Simulation summary

According to DFT-r2SCAN, Si substituting for Bi in Pd2AuBi (space group Fm-3m) (1 in 8) (remark: doubtful) has a substitutional energy of -0.55 eV.

At the DFT-HSE06 level, Al-site W in chalcopyrite AgAlS2 (space group No. 122) (1 out of 10) shows a substitutional energy of 4.48 eV.

According to r2SCAN+SOC, Mg substituting for Al in Pt3Al (space group P4/mbm) (1 in 8) (remark: doubtful: it includes the strain energy of another functional's geometry) has a substitutional energy of 0.60 eV.

According to DFT-HSE06, Al-site Zn (site 3 of 3) in Al3As6BGa2 (space group No. 8) (1 out of 18) (remark: doubtful: it includes the strain energy of another functional's geometry) has a substitutional energy of 1.28 eV.

At the DFT-PBEsol level, Si-site Al (site 3 of 3) in ordered Si0.5Ge0.1Sn0.4 (space group No. 119) (1 out of 15) shows a substitutional energy of 0.21 eV.

At the rev-vdW-DF2 level, B-site Ga (site 4 of 4) in B4CrW3 (space group No. 1) (1 out of 16) (remark: doubtful: it includes the strain energy of another functional's geometry) shows a substitutional energy of 2.48 eV.

At the DFT-r2SCAN level, Si-site Li in FeSi-type RuSi (space group No. 198) (1 out of 16) (remark: doubtful) shows a substitutional energy of 1.45 eV.

At the r2SCAN-L level, Al substituting for Si in Co3Si (space group P63/mmc) (1 in 6) (remark: doubtful: the cells may be in different spin or electronic states, so their differences needn't come from the stated change) shows a substitutional energy of -0.13 eV.